Within DFT-HSE06, the (100) ordered Mg<sub>0.5</sub>Hg<sub>0.5</sub>Se surface (Pna2<sub>1</sub>, orthorhombic) (3.7 Å film) is found to have an ionization energy of 6.19 eV.
Within DFT-HSE06, the (11-20) ZnCaAsH surface (R-3m, rhombohedral) (4.1 Å film) is found to have an ionization energy of 5.01 eV.
Within DFT-r2SCAN, the (010) surface of Pb3S2Se (Immm) (12.0 Å film) is found to have an ionization energy of 4.64 eV.
the (010) double perovskite YSr<sub>2</sub>SbO<sub>6</sub> surface (11.7 Å film) was studied in HISS+SOC, where its ionization energy equals 7.14 eV.